compound	space group	method	remark	enthalpy of formation [eV/atom]
SrMg2Ag4	I4/mmm	BLYP	doubtful: it includes the strain energy of another functional's geometry	-0.33